Computed values

compound	space group	method	single-crystal elastic constant C11 [GPa]	single-crystal elastic constant C12 [GPa]	single-crystal elastic constant C13 [GPa]	single-crystal elastic constant C22 [GPa]	single-crystal elastic constant C23 [GPa]	single-crystal elastic constant C33 [GPa]
Sr₃Au₄Si₄	Immm	DFT (r2SCAN)	144	42.3	66.4	101	60.7	142